Simulation summary

Q: What does HISS give for a non-defective Si-O bond near the interface of a HfO2/SiO2 bilayer on Si(110) (1.0 Å into the amorphous SiO2 from interface 1, the upper (110) face of Si against SiO2, total charge 0, reaction: among the atoms of Si-O + H2O, a step that breaks O-H and forms O-H, O-Hf and Si-O) (remark: one path at one site in one model; an end point may not be fully relaxed; may include a change elsewhere in the stack; not checked against measurements)?
A: The initial-state energy relative to the isolated neutral site and gas-phase H2O is 0.34 eV and the energy change from the isolated neutral site and gaseous H2O to the final state is 0.68 eV.

Q: What does RPBE give for a regular near-interface Ge–Ge bond in GeO2/Ge(001) model 2 (0.0 Å into the Ge from interface 1, total charge 0, reaction: Ge-Ge + H2O → Ge-OH + H-Ge) (remark: one path at one site in one model; the bonds that change differ from those named; not checked against measurements)?
A: The initial-state energy relative to the isolated neutral site and gas-phase H2O is 0.53 eV, the saddle-point energy relative to the neutral site and H2O at infinite separation is 2.12 eV and the energy change from the isolated neutral site and gaseous H2O to the final state is 1.21 eV.